When Li2MgGeTe4 [I-4] (+1% biaxial strain in the (001) plane) is calculated with DFT-r2SCAN, the strain perpendicular to the (001) plane is -1.347 %. When ZrNbAs [I4/mmm] (biaxially strained by +0.8% in the (001) plane) is calculated with DFT-r2SCAN, the strain perpendicular to the (001) plane is -0.472 %.